First-principles data

Q: What does PBEsol on rescaled r²SCAN geometries give for Cl bound to a monovacancy in iridium (space group Fm-3m, No. 225) (Cl at a site neighboring 9 Ir) (remark: not checked against measurements; the small cell strains the interstitial, raising its energy)?
A: The binding energy of interstitial Cl to the vacancy (positive if they attract, without zero-point energy) is 5.96 eV and the binding energy of interstitial Cl to the vacancy (positive if they attract, with zero-point energy from r2SCAN) is 6.02 eV.

Task: estimate the r2SCAN meta-GGA result for the S_O–Na_i pair in low quartz (silicon dioxide) (in the q = -1 charge state) (remark: such values missed their lab check).
Answer: initial-state O 1s binding-energy shift from the perfect crystal (one atom 6.1 Å from the defect's centre) -1.80 eV

Q: What does PBEsol ΔSCF on r²SCAN+rVV10 geometries give for an Al atom (in C4H10Al; bonded to 2 C, and to 2 N of the surface) of the adsorbed product of the step N-H* + AlEt3 → N-AlEt2* + C2H6 on AlN(10-10) slab with each top Al terminated by a single NH2 and each top N by a single H (surface coverage 1.08 nm⁻²) (remark: its lab check passed, but had no case like this; its calibration, in a metal, may not carry over; the product may have lower forms)?
A: The core-level Al 2p3/2 binding energy (from the vacuum level of the adsorbate-free surface, calibrated to one measured line) is 76.92 eV.

Q: What does transition-state theory on HSE06-D3(BJ)//r²SCAN+rVV10 give for the reaction F* + SiMe3(NMe2) → NMe2* + SiMe3F (SiMe3(NMe2) = (dimethylamino)trimethylsilane) on Al2O3 (amorphous, 7.2 surface F per nm²) (lateral cell area 1.11 nm², under 10 Pa of gas) (remark: not checked against measurements; one patch of a glass that a learned potential made; other bonds change too; the slab has a lower form)?
A: The Arrhenius activation energy of desorption of the gaseous product (250 °C) is 0.92 eV and the log10 of the rate constant of desorption of the gaseous product in s⁻¹ (250 °C) is 7.7.